{"formula": "a-Ga-Zn-O (cation ratio Ga:Zn = 1:5)", "case": "O atom (of a hydroxyl; neighbours Ga at 1.90 Å (which has 4 O), Zn at 2.08 Å (4 O), Zn at 2.26 Å (5 O); H at 1.012 Å; 1.01 Å from the defect) at interstitial H (charge +1; as a hydroxyl; nearest metals Ga at 2.4 Å, Zn at 2.4 Å, Zn at 2.5 Å, Ga at 2.6 Å and Zn at 2.7 Å), 1 eV broadening, energy scale calibrated to ZnO's measured peak", "xc": "r2SCAN with half a core hole", "remark": "not checked against measurements; a learned potential made the glass", "peak cross-section of the O K-edge absorption (1st of 3 peaks) [Mb]": 1.26, "peak cross-section of the O K-edge absorption (2nd of 3 peaks) [Mb]": 1.26, "peak cross-section of the O K-edge absorption (3rd of 3 peaks) [Mb]": 0.54}
{"formula": "bare Ir(111)", "case": "C atom (in a molecule with no bond to the surface; bonded to 3 H and C; one of 4 alike) of intact adsorbed SiH3(NiPr2), coverage 0.98 per nm²", "xc": "r2SCAN ΔSCF on r2SCAN+rVV10 geometries", "remark": "its lab check passed, but had no case like this; at best metastable, as a reacted form is lower", "core-level C 1s binding energy (from the Fermi level, calibrated to one measured line) [eV]": 283.50}